compound  space group  case  functional  remark  result
InAl3As4  P-43m  Ru on In's site, an ordered alloy  r²SCAN with HSE06 band edges  such peaks were too low in GaN  emission peak if radiative (electron capture at charge +1) 1.03 eV
ordered Hf<sub>0.5</sub>Zr<sub>0.5</sub>O<sub>2</sub>  Cmmm, #65  Ba replacing Hf (BaHf)  r²SCAN with HSE06 band edges + a polaron self-interaction correction  such peaks were too low in GaN  emission peak if radiative (electron capture at charge -1) 2.91 eV
ordered Ga<sub>0.5</sub>Al<sub>0.5</sub>Sb  P-4m2, #115  P at an interstitial site (P<sub>i</sub>), an ordered alloy  r²SCAN+rVV10 with HSE06 band edges  a lower state may be missing; a charge may not be stable; such peaks were too low in GaN  emission peak if radiative (electron capture at charge 0) 0.42 eV
ordered Sc<sub>0.125</sub>Al<sub>0.875</sub>N  Cm, #8  K replacing Sc (KSc), an ordered alloy  r²SCAN with HSE06 band edges + a polaron self-interaction correction  such peaks were too low in GaN  emission peak if radiative (electron capture at charge -1) 1.82 eV
ordered In<sub>0.5</sub>Al<sub>0.5</sub>P  P-4m2, #115  Au replacing In (AuIn)  r²SCAN with HSE06 band edges  such peaks were too low in GaN  emission peak if radiative (hole capture at charge -2) 1.19 eV
YAl<sub>3</sub>N<sub>4</sub>  Cm, #8  Er replacing Y (ErY), an ordered alloy  r²SCAN with HSE06 band edges + a polaron self-interaction correction  such peaks were too low in GaN  emission peak if radiative (electron capture at charge +1) 2.27 eV
zinc-blende AlP  F-43m, #216  Pt at an interstitial site (Pt<sub>i</sub>)  r²SCAN with HSE06 band edges  a lower state may be missing; such peaks were too low in GaN  emission peak if radiative (electron capture at charge +1) 1.35 eV
Si<sub>2</sub>CN<sub>4</sub>  Aea2, #41  Cu at an interstitial site (Cu<sub>i</sub>)  r²SCAN with HSE06 band edges  a lower state may be missing; such peaks were too low in GaN  emission peak if radiative (hole capture at charge -1) 2.35 eV
ordered ZnSe<sub>0.25</sub>S<sub>0.75</sub>  P-43m, #215  Ti replacing Zn (TiZn), an ordered alloy  r²SCAN with HSE06 band edges  such peaks were too low in GaN; this method missed its lab check on levels  emission peak if radiative (hole capture at charge 0) 1.43 eV
monoclinic As<sub>2</sub>Se<sub>3</sub>  P2<sub>1</sub>/c, #14  Re replacing As (ReAs), on the 4e site with 3 Se neighbours at a mean 2.43 Å  r²SCAN+rVV10 with HSE06 band edges  a lower state may be missing; such peaks were too low in GaN  emission peak if radiative (hole capture at charge -1) 0.90 eV
MgAl<sub>2</sub>O<sub>4</sub> spinel  Fd-3m, #227  Ta at an interstitial site (Ta<sub>i</sub>)  r²SCAN with HSE06 band edges  a lower state may be missing; an unsure finite-size correction; such peaks were too low in GaN  emission peak if radiative (hole capture at charge +3) 2.30 eV
ordered Mg<sub>0.125</sub>Zn<sub>0.875</sub>Se  F-43m, #216  Ge replacing Mg (GeMg), an ordered alloy  r²SCAN with HSE06 band edges  such peaks were too low in GaN  emission peak if radiative (electron capture at charge +2) 0.82 eV
stibnite Sb2S3  Pnma  Sc on Sb's site, on the 4c site with 5 S neighbours at a mean 2.70 Å  r²SCAN+rVV10 with HSE06 band edges  such peaks were too low in GaN  emission peak if radiative (hole capture at charge -2) 0.71 eV
ordered Mg<sub>0.5</sub>Zn<sub>0.5</sub>O  Pmc2<sub>1</sub>, #26  Pb replacing Zn (PbZn), an ordered alloy  r²SCAN with HSE06 band edges  such peaks were too low in GaN  emission peak if radiative (hole capture at charge 0) 1.36 eV
sphalerite-type CdTe  -  Bi replacing Cd (BiCd)  r²SCAN+rVV10 with HSE06 band edges + a polaron self-interaction correction  such peaks were too low in GaN  emission peak if radiative (hole capture at charge 0) 0.81 eV
B-Ta<sub>2</sub>O<sub>5</sub>  C2/c, #15  Fe replacing Ta (FeTa)  r²SCAN with HSE06 band edges  a charge may not be stable; such peaks were too low in GaN; this method missed its lab check on levels  emission peak if radiative (electron capture at charge -1) 1.86 eV
cubic Sc<sub>2</sub>O<sub>3</sub>  -  Sr replacing Sc (SrSc), on the 8a site with 6 O neighbours at a mean 2.12 Å  r²SCAN with HSE06 band edges + a polaron self-interaction correction  a lower state may be missing; a charge may not be stable; such peaks were too low in GaN; this method missed its lab check on levels  emission peak if radiative (electron capture at charge 0) 3.52 eV
ordered Ga<sub>0.875</sub>Al<sub>0.125</sub>As  F-43m, #216  H replacing As (HAs), an ordered alloy, on the 16e site with 4 Ga neighbours at a mean 2.46 Å  r²SCAN with HSE06 band edges  such peaks were too low in GaN  emission peak if radiative (electron capture at charge +2) 0.47 eV
cubic La<sub>2</sub>O<sub>3</sub>  Ia-3, #206  W replacing La (WLa), on the 24d site with 6 O neighbours at a mean 2.45 Å  r²SCAN with HSE06 band edges  such peaks were too low in GaN  emission peak if radiative (hole capture at charge +2) 2.15 eV
2H-MoTe<sub>2</sub>  P6<sub>3</sub>/mmc, #194  Cd replacing Mo (CdMo)  r²SCAN+rVV10 with HSE06 band edges  such peaks were too low in GaN  emission peak if radiative (hole capture at charge -1) 0.53 eV
ordered Ga<sub>0.125</sub>Al<sub>0.875</sub>N  Cm, #8  Mn at an interstitial site (Mn<sub>i</sub>), an ordered alloy  r²SCAN with HSE06 band edges  a lower state may be missing; such peaks were too low in GaN  emission peak if radiative (electron capture at charge +2) 2.16 eV